First-principles data

Crystal & Space group & Case & Method & Cell volume per atom [Å³ per atom] \\
\hline
RuGe & No. 194 & from an initial WZ structure & CHGNet 0.3.0 (machine-learned potential) & 19.0 \\